Computed values

* ZrHfO₄ (P1̄), interstitial Ta, chemically ordered alloy: DD-RSH-CAM distance between Ta and its nearest neighbor O in the -1 charge state 2.08 Å